Crystal & Space group & Case & Method & Remark & Result \\
\hline
polar Pca2₁ orthorhombic HfO2 & - & (101) film, equibiaxial strain -3% (tensile positive) & r2SCAN+rVV10 & - & volume per cation site 31.99 Å3; ⟨δ_polar⟩ of the anions from fluorite sites 0.305 angstrom; average in-plane stress (positive = tensile, negative = compressive) -13.6 GPa \\
H-covered Ge(001)-2×1 & - & reaction GaCl3(g) + H* → GaCl2* + HCl(g) (exchange with a surface group; the two bonds swap partners) at a surface Ge atom, lateral cell area of 2.56 nm² & transition-state theory on ωB97M-V//r2SCAN+rVV10 with a CCSD(T) cluster correction & not checked against measurements; a lower path may exist & log10 of the rate in s⁻¹ per unoccupied site for gas-phase reactant at 1 Torr crossing the barrier at 300 °C -3.0; log10 of the rate in s⁻¹ per unoccupied site for gas-phase reactant at 1 Torr crossing the barrier at 400 °C -2.2; log10 of the rate in s⁻¹ per unoccupied site for gas-phase reactant at 1 Torr crossing the barrier at 500 °C -1.6; log10 of the rate coefficient in s⁻¹ for crossing the barrier out of the adsorbed state at 300 °C 1.6; log10 of the rate coefficient in s⁻¹ for crossing the barrier out of the adsorbed state at 400 °C 3.4; log10 of the rate coefficient in s⁻¹ for crossing the barrier out of the adsorbed state at 500 °C 4.7 \\
S⁻ production by DEA to gas-phase MoSF2 with MoF2 as the neutral fragment & - & - & CCSD(T)//ωB97X-D3(BJ) & not checked against measurements; some of this molecule's thresholds have a large triples correction & reaction threshold energy from thermochemistry at 0 K 2.67 eV \\
gas-phase dissociative electron attachment e⁻ + NsBu2 → CH3CH2CH(CH3)NC(CH3)CH2CH3 + H⁻ & - & parent molecule: di-sec-butylaminyl radical & ωB97M-V//ωB97X-D3(BJ) & not checked against measurements & reaction threshold energy from thermochemistry at 0 K 0.45 eV \\
clean monoclinic ZrO2(-111) surface & - & Si atom (bonded to N and 3 C) of intact adsorbed SiMe3(NMe2), coverage = 0.75/nm2 & r2SCAN+rVV10 & - & internuclear distance of the silicon-nitrogen bond 1.81 angstrom; minimum bond distance r_min(Si–C) 1.86 angstrom; Si-C bond length (max) 1.87 angstrom; height h above the top non-H atom of the adsorbate-free slab 2.6 angstrom \\
SiCl4 adsorbed on a bare In0.5Ga0.5As(110) slab & - & coverage 0.69 per nm², reacted: split into SiCl3 (on As) and Cl (on Ga), 1 Si-Cl bond opened & rev-vdW-DF2//r2SCAN+rVV10 & the same calculation in r2SCAN+rVV10 missed its lab check; the alloy is an ordered stand-in; other products may be lower & adsorption energy of the reacted state relative to the gas-phase molecule (negative if exothermic) -1.18 eV \\
model SiOCH: methylated a-SiO2, 2.8 Si-CH3 nm⁻², 1.4 OH nm⁻² & - & reaction O-H* + TaCl5 → O-TaCl4* + HCl, slab cell with a surface area of 1.45 nm² & rev-vdW-DF2//r2SCAN+rVV10 & r2SCAN+rVV10 missed its lab check on barriers; one patch of a glass that a learned potential made; the slab may have a lower form & E_a from the adsorbed state 0.57 eV; ΔE‡ relative to the separated reactants -0.24 eV \\
Si(111), with one H on each top Si atom & - & gain peak (mostly the antisymmetric deformation of CH3 bonded to N; the lower in wavenumber of 2 such) in the infrared difference spectrum (after less before, reacting groups only, field normal to the surface, 20 cm-1 line width) of the step Si-H* + Hf(NEtMe)4 → Si-Hf(NEtMe)3* + HNEtMe, 1.2 nm² cell & r2SCAN+rVV10 & not checked against measurements; this method's intensities are noisy on Si and Ge, and weak ones by twofold or more; the product may have lower forms & IR intensity gain per cell, expressed as a single line of equal peak height 8.3 km/mol \\
one Na atom on free-standing monolayer 1H-WS2 with a vacancy of one W and three of its S neighbours (cut from the upper face) & - & at the transition state for passing through & r2SCAN+rVV10 & - & h above the central plane of the sheet -0.50 angstrom; net Bader charge of Na 0.81 e; Hirshfeld spin population of Na, N↑ − N↓ 0.01 Bohr magnetons; total spin moment of the cell 1 Bohr magnetons; nearest-neighbor Na–S distance 2.47 angstrom; nearest-neighbor Na–W distance 3.06 angstrom \\
CH3N* dissociation into CH2N* and H* on the Si-terminated C49-TiSi2(021) surface (a < c < b) & - & - & rev-vdW-DF2 & this method missed its lab check & forward activation barrier from the adsorbed reactant 0.92 eV \\
Si3N4/GaN(1-100) stack & - & Si atom (bonded to 4 N at 1.70 to 1.79 Å; 0.9 Å into the amorphous Si3N4 from the interface) in a stack & r2SCAN ΔSCF on HSE06 geometries & atoms' shifts narrowly missed their lab check; one small model of the interface; the frozen core made Si's shifts 12% too large in test molecules & Si 2p binding energy shift relative to the average inside the amorphous Si3N4 -0.22 eV \\
3C-SiC & F-43m & Ni on Si's site, net spin 2 μB at charge 0 and 3 μB at charge -1 & HSE06 hybrid DFT & - & offset ΔQ of the potential energy curve minima for charge states 0 and -1 0.65 amu^½ Å; max. atomic displacement, 0/-1 0.04 angstrom \\
amorphous mixed oxide of indium, gallium and zinc in the atomic proportions 1:1:4 & - & Ga atom (bonded to 4 O; 2.31 Å from the defect) at interstitial H (charge -1; as H on metal; nearest metals Ga at 1.5 Å, Ga at 2.3 Å, Zn at 2.5 Å, Zn at 3.0 Å and Ga at 3.1 Å) & r2SCAN meta-GGA & not checked against measurements; a learned potential made the glass; usually not the lowest form at this charge; without the cell's charged background, about 0.2 eV higher per unit of positive charge; with the core hole its sign may differ & initial-state Ga 1s core-level binding energy shift relative to the Ga average in the defect-free film -0.17 eV; ΔE_B(Ga 1s, initial state) with respect to the same site in the defect-free cell 0.00 eV \\
amorphous mixed oxide of indium, gallium and zinc in the atomic proportions 2:2:1 & - & In atom (bonded to 5 O; 3.65 Å from the defect) at interstitial H (charge -1; as H on metal; nearest metals Zn at 1.6 Å, In at 2.3 Å, In at 2.6 Å, Ga at 3.4 Å and In at 3.6 Å) & r2SCAN meta-GGA & such values missed their lab check, which had only other elements; a learned potential made the glass; usually not the lowest form at this charge & ¹¹⁵In nuclear quadrupole coupling constant (C_Q) -157 MHz; asymmetry parameter η of the electric field gradient tensor 0.79 \\
NH3(a) → NH2(a) + H(a) on the Cu(111) facet & - & - & rev-vdW-DF2 & - & N-H bond length in the transition state (breaking bond) 1.67 angstrom; abs(ν_imag) at the TS, rigid slab 1150 cm^-1; net Bader charge of the adsorbate at the transition state -0.35 e; ZPE correction to the forward barrier -0.24 eV \\
interstitial In atom in sp²-bonded a-BN & - & total cell charge +3, mean over cells of the lowest-energy site & r2SCAN meta-GGA & the glass is a bond-switching model; charge or spin leaves the guest in some cells; an electronic state is unsure & net Bader charge of In 1.44 e; total spin moment of the cell 0 Bohr magnetons \\
rutile titanium(IV) oxide & P42/mnm, tetragonal & point defect Ga_Ti, charge 0, spin 1/2, about C1 symmetry, nucleus: Ti with 6 O at 1.81 to 2.14 Å, 2.14 Å from the atom with the most spin & PBEsol on HSE06 geometries & - & A_iso(⁴⁷Ti) 1.84 MHz; ⁴⁷Ti anisotropic hyperfine coupling b (A∥ = a + 2b) -0.12 MHz; nuclear quadrupole coupling constant C_Q of ⁴⁷Ti -21.2 MHz; N↑ − N↓ in the atom's Voronoi cell -0.015 electrons \\
N2H4 adsorbed on the Rh(111) surface precovered with 4.0 × 10^14 NH/cm² & - & lateral cell area: 1.01 nm² & optB88-vdW//rev-vdW-DF2 & the same calculation in rev-vdW-DF2 missed its lab check on clean surfaces & adsorption energy E_ads (negative = bound) -1.22 eV; change in E_ads with respect to the pristine surface (positive = less strongly bound) 0.30 eV \\
clean RuAl(110) & - & C atom (in C4H4S; bonded to H and 2 C, and to Ru of the surface) of reacted thiophene (rearranged), coverage = 1.00/nm2 & r2SCAN on r2SCAN+rVV10 geometries & other products may be lower & Bader charge on C in the ground state -0.08 e; final-state Bader charge of C, including the core-hole charge -1.22 e; increase in the adsorbate's Bader electron population with the core hole (an overestimate of the charge transfer) 0.92 \\
perovskite (CaTiO3)_8 cell with Ti occupying 1 of the Ca positions and 1 more left vacant & - & lowest arrangement found, stress-free, space group Pmm2, pseudocubic axes a ≤ b ≤ c & DFT-LDA & not checked against measurements & lattice constant a 3.712 angstrom; cell parameter along the b axis 3.735 angstrom; cell length c 3.807 angstrom; cell volume per formula unit 52.77 Å3; mean metal–anion–metal bridging angle between octahedra 149.4 ° \\
β-Si3N4(0001) slab capped with 6.0 NH2/nm² and 6.0 NH/nm² & - & etch step (*N)2(*NH)SiH + HF(g) → (*N)2(*NH)SiF + H2(g) (HF replacing H), 1.50 nm² slab model & transition-state theory on rev-vdW-DF2//r2SCAN+rVV10 & r2SCAN+rVV10 missed its lab check on barriers & log10 of the forward rate per vacant site (s⁻¹) from the gas at a reactant partial pressure of 1 Torr and 25 °C -13.3; log10 of the forward rate per vacant site (s⁻¹) from the gas at a reactant partial pressure of 1 Torr and 250 °C -6.4; log10 of the forward rate per vacant site (s⁻¹) from the gas at a reactant partial pressure of 1 Torr and 600 °C -2.6; common logarithm of the rate coefficient in s⁻¹ for crossing the barrier from the adsorbed state at 25 °C -12.1; common logarithm of the rate coefficient in s⁻¹ for crossing the barrier from the adsorbed state at 250 °C -1.4; common logarithm of the rate coefficient in s⁻¹ for crossing the barrier from the adsorbed state at 600 °C 4.4 \\
HCHO* dissociation to HCO* and H* on Ir(111) with 1.9 preadsorbed methylcyclopentadienyl groups per nm² & - & lateral cell area: 1.61 nm² & rev-vdW-DF2 & this method missed its lab check on clean surfaces' barriers; the saddle is mainly another motion than the bond's breaking; the clean surface's cell may differ in width; the clean surface's value is doubtful & ΔE_TS relative to the clean surface (gas-phase reference for both) 0.04 eV \\
clean (110) surface of tungsten & - & reaction HfCp(NMe2)3 → C11H22HfN3* + H* (by C-H scission; HfCp(NMe2)3 = (cyclopentadienyl)tris(dimethylamido)hafnium) at a full inhibitor layer of methanethiol (bound by MeSH → CH3S* + ½ H2; 8.1 per nm²), less one molecule per cell,, slab cell with a surface area of 1.48 nm² & r2SCAN+rVV10 & not checked against measurements; a product has no bond to the surface, and might desorb; the reference layer relaxed to a lower form & reaction energy to the adsorbed products, relative to the separated reactants 0.47 eV \\
Σ7 (321)[-111] symmetric tilt grain boundary in fcc Au & - & - & r2SCAN meta-GGA & this method missed its lab check & GB energy 0.347 J/m^2; area-normalised excess volume 0.29 angstrom \\